Computed values

Within HSE06 hybrid DFT, a defect pair of Sc on the Hf site and Ti on the Hf site in hafnium oxide (Pca21) (charge 0, spin 1/2, about C1 symmetry, nucleus: Ti with 7 O at 1.98 to 2.28 Å, part of the defect, 2.03 Å from the atom with the most spin) (remark: a lower, rearranged state exists; the electron may be partly the host's own) is found to have a net spin on the atom (in its Voronoi cell) of -0.033 electrons, a net s spin on the atom (in its PAW sphere) of -0.002 electrons, a net p spin on the atom (in its PAW sphere) of -0.003 electrons and a net d spin on the atom (in its PAW sphere) of -0.032 electrons.
Within r2SCAN+rVV10, t-HfO2(100) (space group P42/nmc) between Ta-terminated TaN(111) electrodes in short circuit (8 cation planes thick, clamped to the polar phase's lattice, pseudocubic indices, fourfold axis in the plane along the polar phase's long axis, rock-salt TaN strained to fit the film, abrupt single-domain model, at the wider of its two interfaces) (remark: not checked against measurements; an electrode reconstructed; the film reconstructed here) is found to have an areal density of contacts from the film's O to the electrode's Ta of 22.9 per nm², a shortest length of contacts from the film's O to the electrode's Ta of 2.09 Å, a mean length of contacts from the film's O to the electrode's Ta of 2.21 Å, an areal density of contacts from the film's Hf to the electrode's Ta of 30.6 per nm², a shortest length of contacts from the film's Hf to the electrode's Ta of 2.86 Å and a mean length of contacts from the film's Hf to the electrode's Ta of 3.43 Å.
Within r2SCAN meta-GGA, the recoil ejection of MoN from the surface of clean Mo(110) + 3.6 N/nm² (kick along the outward normal to the group MoN as a whole with ligands that it shared with its neighbours, which has 10 Mo-Mo and 2 N-Mo bonds to the surface and whose Mo lies 1.08 Å below the highest atom, 0.84 nm² cell at 0 K) is found to have a mean length of its Mo-Mo bonds to the surface (before the kick) of 2.89 Å, a mean length of its N-Mo bonds to the surface (before the kick) of 2.06 Å, a Mo-N bond length within the group (before the kick) of 1.96 Å, a total Bader charge of the group (before the kick) of -0.81 e, a Bader charge of the kicked Mo (before the kick) of 0.34 e and a mean Bader charge of the Mo bonded to it (before the kick) of 0.14 e.
Within RPBE//r2SCAN+rVV10, the reaction Si-N-H* + WF6 → Si-N-WF5* + HF (next cycle's ligand exchange; following N-H* + SiCl4 → N-SiCl3* + HCl and then N-SiCl3* + NH3 → N-SiCl2(NH2)* + HCl and then N-SiCl2(NH2)* + NH3 → N-SiCl(NH2)2* + HCl and then N-SiCl(NH2)2* + NH3 → N-Si(NH2)3* + HCl; the grafted Si is bonded to one NH of the surface) on β-Si3N4(0001) slab with 6.0 NH2 and 6.0 NH surface sites per nm² (calculated in a cell of 1.50 square nanometers) (remark: not checked against measurements) is found to have an adsorption energy before reaction (negative if bound) of 0.70 eV, a reaction energy (from the separated reactants to the separated products) of 0.82 eV, a reaction energy (from the separated reactants to the adsorbed products, before desorption) of 0.59 eV and a desorption energy of the gaseous product of 0.22 eV.
Within harmonic transition-state theory on rev-vdW-DF2, cyclo[CCCH2CH2CH(O)CCH2CH]* + O* → cyclo[CCCH2CH2CH(O)CCHCH]* + OH* on Ir(100) (remark: this method missed its lab check on barriers) is found to have a log10 of the forward rate constant in s⁻¹ (200 °C, per site at unit coverages) of 3.0, a log10 of the forward rate constant in s⁻¹ (300 °C, per site at unit coverages) of 4.7, a log10 of the forward rate constant in s⁻¹ (400 °C, per site at unit coverages) of 6.0 and a log10 of the backward rate constant in s⁻¹ (300 °C, per site at unit coverages) of 2.8.
A defect pair of Mg on the Ga site and Zn on the Ga site in wurtzite gallium nitride (P63mc) (charge q = 0, electron spin 1, symmetry ≈ Cs) was studied in r2SCAN on HSE06 geometries (remark: probably depends on the cell's size), where its net spin on all the Ga atoms equals -0.06 electrons, its net spin on all the Mg atoms equals 0.01 electrons, its net spin on all the N atoms equals 1.99 electrons and its net spin on all the Zn atoms equals 0.06 electrons.
gaseous Ru(vtms)(CO)4 (name: tetracarbonyl(vinyltrimethylsilane)ruthenium) was studied in binary-encounter-Bethe (BEB) theory on G0W0 levels//ωB97X-D3(BJ) (remark: not checked against measurements), where its peak total electron-impact ionization cross section equals 36.4 Å² and its electron energy at the peak of the ionization cross section equals 78 eV.
the aqueous cleavage of the Si-N bond of Si(OPO(OH)2)(OH)2-NHSiH3 (a cluster model of nitride in phosphoric acid) by HF with H3PO4 (3 further explicit waters, etchant at 1 mol/L, its parts already together, associative path) was studied in ωB97M-V/C-PCM//B3LYP-D4 (remark: this method missed its lab check; the change with temperature is unreliable; ωB97M-V's Si-N barriers are far below those from measured etch rates), where its log10 of the Eyring rate per bond in s⁻¹ (80 °C, 1 mol/L of preassociated etchant) equals 2.8 and its log10 of the Eyring rate per bond in s⁻¹ (160 °C, 1 mol/L of preassociated etchant) equals 4.7.
Within HISS, interstitial H near the interface of amorphous Y2O3 on amorphous SiO2 (2.0 Å into the amorphous SiO2 from interface 1, bonded to 1 O at charge +1, bonded to 1 Si at charge -1, Fermi level at the VBM of amorphous Y2O3, against H2 molecules) (remark: one site in one model; not checked against measurements) is found to have a formation energy (charge +1) of -3.59 eV.
Within PBEsol on r2SCAN geometries, Mn diffusion by exchange with a vacancy in titanium trialuminide (I4/mmm) (from Mn_Al plus V_Al, ground-state pair has Mn moved to the Ti sublattice, rich-limit chemical potentials from the elements or vanishing vacancy formation energy, competing compounds neglected) (remark: the same calculation in r2SCAN missed its lab check; a lower, disordered structure isn't counted; an upper bound; diffusion in real samples may be far faster) is found to have an activation energy of diffusion with equilibrium vacancies (Ti-rich) of 2.75 eV and an activation energy of diffusion with equilibrium vacancies (Al-rich) of 3.29 eV.
Within LAK on r2SCAN geometries, a Zn atom (bonded to 4 O; 3.90 Å from the defect) at an O vacancy with one H 4.2 Å away (charge -1; as H on metal; the missing O was bonded to 2 In and 2 Zn; the metals nearest to the vacant site are In at 1.6 Å, Zn at 2.0 Å, Zn at 2.5 Å, In at 3.1 Å and Zn at 3.3 Å) in amorphous In-Zn oxide (In:Zn = 1:2) (remark: such values missed their lab check; a learned potential made the glass; it may ionize in a larger cell; metals trap two of the electrons, and in HSE06 such forms are almost never as stable as charge +1) is found to have a quadrupole coupling C_Q of ⁶⁷Zn of 17.0 MHz.
Within LC-ωPBE-D3(BJ)/SMD//B3LYP-D4, aqueous-phase rupture of the Si–O linkage in Si(OSiH3)(OH)2-OH, a cluster mimicking SiO2, by a pair of HF molecules (with 3 extra water molecules treated explicitly, 1 mol L⁻¹ preassembled etchant, via an associative pathway) (remark: this method missed its lab check) is found to have a Gibbs energy barrier at 25 °C (largest rise from the reactants or any minimum reached first) of 62.3 kJ/mol and a log10 of the Eyring rate per bond in s⁻¹ (25 °C, 1 mol/L of preassociated etchant) of 1.9.
Within DD-PBE0 on HSE06 geometries, a defect pair of Zn on the Sn site and a vacant O site in rutile tin dioxide (charge +1, spin 1/2, about Cs symmetry, nucleus: Sn with 6 O at 2.06 to 2.08 Å, 4.82 Å from the atom with the most spin, mean of 2 alike) (remark: the isotropic part lacks core polarization) is found to have an isotropic ¹¹⁹Sn hyperfine coupling a of 11.8 MHz and an axial ¹¹⁹Sn hyperfine coupling b (A∥ = a + 2b) of -0.81 MHz.
Within HSE06 hybrid DFT, a defect pair of Sc on the Hf site and Sc on the Hf site in ordered Hf0.5Zr0.5O2 (Pc) (polar orthorhombic phase, Hf and Zr in alternate (001) planes, charge -1, spin 1/2, about C1 symmetry, nucleus: Sc with 7 O at 2.06 to 2.30 Å, part of the defect, 2.25 Å from the atom with the most spin) (remark: transition-metal guests' couplings missed their lab check; this charge is never the stable one) is found to have an isotropic ⁴⁵Sc hyperfine coupling a of -11.2 MHz and an axial ⁴⁵Sc hyperfine coupling b (A∥ = a + 2b) of 0.47 MHz.
a free-standing (100) film of 6 cation layers cut from polar orthorhombic (Pca21) Hf0.5Zr0.5O2 (polar axis c, Hf and Zr in alternate planes, 1×2 cell, bare, doped with 1 Be for Hf and 1 O vacancy per 51 Å² cell, dopants in the middle layers) was studied in r2SCAN+rVV10 (remark: not checked against measurements; the doped film is only metastable; the k-mesh can miss a band edge), where its ionisation energy (face with the higher vacuum level before doping) equals 7.59 eV, its ionisation energy (face with the lower vacuum level before doping) equals 6.78 eV, its electron affinity (face with the higher vacuum level before doping) equals 4.36 eV, its electron affinity (face with the lower vacuum level before doping) equals 3.55 eV and its theoretical band gap (counting any surface states) equals 3.2 eV.
MgZnO2 (Pmc21) with 12.5% of the Zn sites occupied by Nb (2.6×10²¹ cm⁻³) (ordered alloy, periodic array of neutral dopants, at the undoped r2SCAN lattice, site symmetry m) was studied in r2SCAN meta-GGA (remark: not checked against measurements; the host is distorted throughout the cell; another form is close in energy, and other methods may prefer it), where its mean nearest-neighbor distance of Nb equals 2.012 Å, its shortest nearest-neighbor distance of Nb equals 1.866 Å, its longest nearest-neighbor distance of Nb equals 2.115 Å, its displacement of Nb from the lattice site equals 0.24 Å, its magnetic moment per dopant equals 1 μB and its mean nearest-neighbor distance of the replaced atom in the undoped host equals 1.982 Å.